formula	system	functional	remark	result
N(SiH3)3 on a clean GaAs(110) surface	molecular adsorption, coverage 0.74 nm⁻²	rev-vdW-DF2//r2SCAN+rVV10	the same calculation in r2SCAN+rVV10 missed its lab check	adsorption energy (negative if bound) -0.68 eV
H2 adsorbate on the Al termination of θ-CuAl2(001) with an existing iodine adlayer of 7.5 atoms nm⁻²	supercell area of 1.46 nm²	optB88-vdW//rev-vdW-DF2	the same calculation in rev-vdW-DF2 missed its lab check on clean surfaces; the surface itself rearranges; may include a further rebuilding of the surface	adsorption energy E_ads (negative = bound) -0.08 eV; weakening of adsorption relative to the clean surface (positive if weaker) -0.02 eV
GeH4 adsorbed on a bare GaN(10-10) slab	molecular adsorption, coverage 1.01 nm⁻²	rev-vdW-DF2//r2SCAN+rVV10	not checked against measurements; at best metastable, as a reacted form is lower in r2SCAN+rVV10	adsorption energy (negative if bound) -0.43 eV
Ru(PF3)5 adsorbed on Ru(0001) precovered with 5.7 CO per nm²	1.59 nm² cell	RPBE//rev-vdW-DF2	the same calculation in rev-vdW-DF2 missed its lab check on clean surfaces	adsorption energy E_ads (negative = bound) 0.77 eV; weakening of adsorption relative to the clean surface (positive if weaker) 0.35 eV
RuCp2 adsorbed on fluorinated wurtzite ZnO(0001), with 5.6 bridging F per nm²	molecular adsorption, coverage 0.92 nm⁻²	RPBE-D3//r2SCAN+rVV10	not checked against measurements; the slab has an unscreened polarization field; a bond of the surface opens	adsorption energy (negative if bound) -1.11 eV
C2H4 adsorbed on Ir(111) with an N precoverage of 5.8 nm⁻²	supercell area of 1.03 nm²	RPBE//rev-vdW-DF2	the same calculation in rev-vdW-DF2 missed its lab check on clean surfaces	adsorption energy E_ads (negative = bound) -0.23 eV; weakening of adsorption relative to the clean surface (positive if weaker) 0.37 eV
octafluorocyclobutane adsorbed on Si(111), with one CH3 on each top Si atom	molecular adsorption, coverage 0.87 nm⁻²	RPBE-D3//r2SCAN+rVV10	not checked against measurements	adsorption energy (negative if bound) -0.19 eV
SiH2Cl2 on CoSi2(111), Si termination, precovered with 4.0 (Cp) per nm²	supercell area of 1.49 nm²	RPBE//rev-vdW-DF2	the same calculation in rev-vdW-DF2 missed its lab check on clean surfaces; the layer has a lower arrangement that the search missed	adsorption energy E_ads (negative = bound) 0.22 eV
Al(C2H5)3* on Al/Ir-terminated IrAl(110) precovered with 6.8 Cl*/nm²	supercell area of 1.02 nm²	r2SCAN+rVV10//rev-vdW-DF2	the same calculation in rev-vdW-DF2 missed its lab check on clean surfaces; an adsorbed state may be short-lived; it may split as it lands	adsorption energy E_ads (negative = bound) -1.43 eV
SiMe3(NHSiMe3) adsorbed on chlorinated monoclinic HfO2(-111), with 2.3 terminal Cl and 6.9 bridging Cl per nm²	molecular adsorption, coverage 0.76 nm⁻²	rev-vdW-DF2//r2SCAN+rVV10	not checked against measurements	adsorption energy (negative if bound) -0.53 eV
O2 adsorbed on Ge(100)-(2×1) with one SH and one H per dimer, all SH on the same side of the row	molecular adsorption, coverage 0.78 nm⁻²	ωB97M-V//r2SCAN+rVV10	not checked against measurements; at best metastable, as a reacted form is lower in r2SCAN+rVV10	adsorption energy (negative if bound) -0.10 eV
acetylacetone (enol) adsorbed on hydroxylated tetragonal SrTiO3(001), SrO-ended, with 3.3 OH that bridge two Sr and 3.3 lattice OH per nm²	coverage 0.83 per nm², intact	HSE06-D3//r2SCAN+rVV10	not checked against measurements; the real surface's reconstruction is left out; the surface is metastable, as it has a lower form; at best metastable, as a reacted form is lower in r2SCAN+rVV10; a bond of the surface opens	adsorption energy (negative if bound) -1.50 eV
Zr(NEtMe)4 adsorbed on fluorinated rutile SnO2(110), with 4.7 terminal F and 4.7 bridging F per nm²	coverage 0.58 per nm², intact	RPBE-D3//r2SCAN+rVV10	not checked against measurements; a lower structure may have been missed; depends on the slab's thickness; at best metastable, as a reacted form is lower in r2SCAN+rVV10	adsorption energy (negative if bound) -3.23 eV
H2 adsorbed on Si-terminated MnP-type RhSi(011) (axes b < a < c) precovered with 8.8 Cl per nm²	1.58 nm² cell	optB88-vdW//rev-vdW-DF2	the same calculation in rev-vdW-DF2 missed its lab check on clean surfaces	adsorption energy E_ads (negative = bound) -0.09 eV
Co(CO)3(NO) on TiN(111) with surface NH groups at full coverage in the next nitrogen lattice positions	molecular adsorption, coverage 1.08 nm⁻²	rev-vdW-DF2	not checked against measurements; an idealized termination	adsorption energy (negative if bound) -0.47 eV
Al(CH3)3 adsorbate on Rh(111) with a preadsorbed Me-amd density of 2.5 nm⁻²	1.57 nm² cell, Me-amd: N,N'-dimethylacetamidinate	RPBE//rev-vdW-DF2	the same calculation in rev-vdW-DF2 missed its lab check on clean surfaces; an adsorbed state may be short-lived	adsorption energy E_ads (negative = bound) 0.87 eV
Mo(C6H6)2 adsorbed on the I-precovered (4.8 nm⁻²), Si-terminated (112) surface of tetragonal MoSi2	supercell area of 1.65 nm²	RPBE//rev-vdW-DF2	the same calculation in rev-vdW-DF2 missed its lab check on clean surfaces; includes a transfer of charge that depends on the cell, and is probably overstated	adsorption energy E_ads (negative = bound) -0.46 eV; weakening of adsorption relative to the clean surface (positive if weaker) -0.64 eV
TaCl5 adsorbed on Si-terminated TaSi2(10-12) precovered with 11.8 Si per nm²	1.53 nm² cell	RPBE//rev-vdW-DF2	the same calculation in rev-vdW-DF2 missed its lab check on clean surfaces; a ligand has nearly left the adsorbed molecule	adsorption energy E_ads (negative = bound) -0.01 eV
SiH3CH3 adsorbed on Si-terminated tetragonal WSi2(112) precovered with 6.4 Br per nm²	1.24 nm² cell	r2SCAN+rVV10//rev-vdW-DF2	the same calculation in rev-vdW-DF2 missed its lab check on clean surfaces; the surface itself rearranges; the layer has a lower arrangement that the search missed	adsorption energy E_ads (negative = bound) -0.27 eV; weakening of adsorption relative to the clean surface (positive if weaker) 0.04 eV
O2 adsorbed on a bare GaSb(110) slab	molecular adsorption, coverage 0.63 nm⁻²	RPBE-D3//r2SCAN+rVV10	the same calculation in r2SCAN+rVV10 missed its lab check; a bond of the surface opens	adsorption energy (negative if bound) -1.23 eV
EtSH adsorbed on a free monolayer of MoSe2	coverage 0.66 per nm², intact	RPBE-D3//r2SCAN+rVV10	not checked against measurements	adsorption energy (negative if bound) -0.39 eV
W(CO)6 adsorbed on bare θ-TaN(0001), ending in Ta	coverage 1.12 per nm², intact	r2SCAN+rVV10	this method missed its lab check; the surface is metastable, as it has a lower form	adsorption energy (negative if bound) -8.61 eV
B2H6 adsorbed on bare In0.5Ga0.5As(110)	coverage 0.69 per nm², intact	r2SCAN+rVV10	this method missed its lab check; the alloy is an ordered stand-in	adsorption energy (negative if bound) -0.34 eV
CH3N(CH3)CH2C(CH3)O adsorbed on the Al/Ni-terminated (110) surface of NiAl precovered with 2.4 dmap per nm²	1.64 nm² cell, dmap: 1-dimethylamino-2-propoxide	r2SCAN+rVV10//rev-vdW-DF2	the same calculation in rev-vdW-DF2 missed its lab check on clean surfaces; the layer has a lower arrangement that the search missed	adsorption energy E_ads (negative = bound) -0.42 eV